Simulation summary

| compound | space group | case | functional | Sn IS vs. CaSnO₃ or SnO₂ [mm/s] | ΔEQ(Sn) [mm/s] | Sn-site Vzz [×10²¹ V/m²] | ηQ(Sn) |
|---|---|---|---|---|---|---|---|
| Mo2MnSnN | P4/mmm | 119Sn Mössbauer spectrum | DFT-r2SCAN | 1.36 | 0.45 | -5.48 | 0.00 |